1. GaSb/In₀.₃₇₅Ga₀.₆₂₅As₀.₄₃₇₅Sb₀.₅₆₂₅ heterojunction on a (001) GaSb substrate: HSE06 + spin-orbit coupling conduction-band edge of In₀.₃₇₅Ga₀.₆₂₅As₀.₄₃₇₅Sb₀.₅₆₂₅ above that of GaSb -0.477 eV, valence-band edge of GaSb above that of In₀.₃₇₅Ga₀.₆₂₅As₀.₄₃₇₅Sb₀.₅₆₂₅ 0.171 eV, computed band gap of GaSb 0.589 eV, computed band gap of In₀.₃₇₅Ga₀.₆₂₅As₀.₄₃₇₅Sb₀.₅₆₂₅ 0.284 eV
2. B3 aluminum arsenide: r2SCAN+rVV10 magnetic moment per atom 0.0 μB/atom
3. SrTl(100) (Pm3̄m) on ZrO₂(100) (P4₂/nmc), lattice match 2: r2SCAN+rVV10 (remark: this method failed a lab check: work of separation) separation work 1.02 J/m²
4. HfMo₂(111) (Fd3̄m) on HfW₂(111) (Fd3̄m): r2SCAN+rVV10 separation work 7.21 J/m², shortest interatomic distance across the interface 2.67 angstrom, contact potential difference Φ(HfMo₂) − Φ(HfW₂) -1.43 eV
5. R-3m KPrS2(10-11) on Fd-3m Si(110), fit 3: r2SCAN+rVV10 separation work 1.05 J/m², shortest interatomic distance across the interface 2.17 angstrom, interfacial dipole shift -2.32 eV
6. TiAl(101) (P4/mmm) on W(110) (Pm3̄n): r2SCAN+rVV10 separation work 4.86 J/m², shortest interatomic distance across the interface 2.57 angstrom, contact potential difference Φ(TiAl) − Φ(W) 0.263 eV
7. Mo(110) on LiCl(001) (rock salt structure): r2SCAN+rVV10 metal–substrate distance 2.72 angstrom
8. Ba₂ZrO₄(001) (I4/mmm) grown on GaSb(110) (F4̄3m): r2SCAN+rVV10 with HSE06 band edges valence-band edge of Ba₂ZrO₄ above that of GaSb -0.595 eV, conduction-band edge of Ba₂ZrO₄ above that of GaSb 3.40 eV
9. titanium iridium germanide TiIrGe [Pnma, orthorhombic]: r²SCAN magnetic moment per atom 0.0 μB/atom
10. Xe(111) (Fm3̄m) grown on Na₂Se(111) (Fm3̄m): r2SCAN+rVV10 with HSE06 band edges valence-band edge of Xe above that of Na₂Se -3.60 eV, conduction-band edge of Xe above that of Na₂Se 0.421 eV
11. Ar(100) (Fm3̄m) on Zr₃GeO₈(001) (I4̄2m): r2SCAN+rVV10 separation work 0.178 J/m², shortest interatomic distance across the interface 3.53 angstrom, interfacial dipole shift -0.395 eV
12. MoS₂(0001) (P6₃/mmc) grown on Ar(111) (Fm3̄m): r2SCAN+rVV10 with HSE06 band edges valence-band edge of MoS₂ above that of Ar 5.24 eV, conduction-band edge of MoS₂ above that of Ar -3.73 eV
13. ZnTe(110) (F4̄3m) on GaN(110) (F4̄3m): r2SCAN+rVV10 separation work 1.08 J/m², shortest interatomic distance across the interface 2.01 angstrom, interfacial dipole shift 0.0670 eV
14. Pnnm CuSe2(101) on P-4m2 InGaAs2(100) [zincblende (110)], fit 2: r2SCAN+rVV10 with HSE06 band edges (remark: this method failed a lab check: a barrier's change between two metals on one substrate) φ_Bn 0.204 eV, φ_Bp 0.355 eV
15. Al3Sn on amorphous HfO2: r²SCAN (remark: a learned potential made the glass; this method failed a lab check: effective work function on HfO₂) effective work function (EWF) 3.62 eV
16. ZrPtGe(101) (Pnma) on Hf(101̄0) (P6₃/mmc): r2SCAN+rVV10 separation work 4.07 J/m², shortest interatomic distance across the interface 2.51 angstrom, contact potential difference Φ(ZrPtGe) − Φ(Hf) 0.625 eV